{"compound": "YScO2", "space_group": "R-3m", "system": "neutral O self-interstitial, 28-atom host supercell", "method": "DFT (LDA)", "net spin moment of the cell [μB]": 0.004, "largest spin moment on one atom [μB]": 0.000}
{"compound": "SrPd2InSi (100)", "space_group": "P4/nmm", "system": "8.7 Å thick layer", "method": "DFT-r2SCAN", "work function [eV]": 3.6}
{"compound": "ordered Zr0.5Ti0.5Ge2O6", "space_group": "C2", "system": "neutral Ti self-interstitial, 36-atom host supercell", "method": "DFT-r2SCAN", "calculated gap between filled and empty levels [eV]": 0.973}
{"compound": "ordered CaRhSn0.5Si0.5N", "space_group": "P21/m", "method": "PET-OMAD-S (machine-learned potential)", "shear modulus (Hill average) [GPa]": 34.41, "Young's modulus (Hill average) [GPa]": 91.85, "highest zone-centre vibration of the computed cell [cm⁻¹]": 902.9, "Poisson's ratio (Hill average)": 0.335, "longitudinal speed of sound in a polycrystal [km/s]": 4.979, "transverse speed of sound in a polycrystal [km/s]": 2.481}
{"compound": "Cr2AuSe4", "space_group": "Fd-3m", "method": "vdW-DF-C09", "density of states within about 0.4 eV of the Fermi level [states/eV per atom]": 0.369, "spin polarisation near the Fermi level [%]": 58.73, "largest spin moment on one atom [μB]": 2.771}
{"compound": "BaTi4S8", "space_group": "R-3m", "system": "Se incorporated on the S sublattice (site 1 of 2), dopant: Se, 12.5%", "method": "HSE12s", "density of states within about 0.4 eV of the Fermi level [states/eV per atom]": 0.404}
{"compound": "ZrRuIn (110)", "space_group": "Cmcm", "system": "8.1 Å thick layer", "method": "r2SCAN+SOC", "density of states within about 0.2 eV of the Fermi level [states/eV per atom]": 0.601}
{"compound": "La5CS4", "system": "(110) surface slab, ~13 Å slab cut parallel to {210} of the cubic parent structure, with Y occupying the outermost La sites", "method": "DFT-PBEsol", "work function [eV]": 2.8}